DFT results

adsorbate-free α-Al2O3(0001), ordered monolayer of the carboxylic acid C7H6O2 (R-COOH → RCOO* + H*, R = phenyl, H* on a surface anion), packing density 2.56 molecules/nm², 1 per supercell; optB88-vdW on rev-vdW-DF2 geometries (remark: this kind of calculation missed its lab check; such changes were mostly too negative); ΔΦ (vacuum level shift, no band bending) -0.32 eV
bare Cu(100), ordered monolayer of the thiol C11H24S (R-SH → RS* + ½ H2, R = undecyl), 5.26 molecules per nm², 2 per cell; optB88-vdW on rev-vdW-DF2 geometries (remark: this kind of calculation missed its lab check; without the metal adatoms that real thiolates bind; such changes were mostly too negative; noisy by about 0.05 eV); work function shift relative to the uncoated surface -1.57 eV
(0001) face of α-quartz (SiO2) carrying 9.7 geminal silanol groups per square nanometre, ordered monolayer of the silanetriol C11H26O3Si (O-H* + R-Si(OH)3 → O-Si(OH)2R* + H2O, R = undecyl), packing density 4.87 molecules/nm², 1 per supercell; rev-vdW-DF2 (remark: this kind of calculation missed its lab check; such changes were mostly too negative; the silanes aren't cross-linked; includes a rearrangement of the surface); ΔΦ (vacuum level shift, no band bending) -1.33 eV
bare Rh(111), ordered monolayer of the thiol C18H38S (R-SH → RS* + ½ H2, R = octadecyl), 5.36 molecules per nm², 1 per cell; r²SCAN+rVV10 on rev-vdW-DF2 geometries (remark: this kind of calculation missed its lab check; such changes were mostly too negative); work function shift relative to the uncoated surface -1.95 eV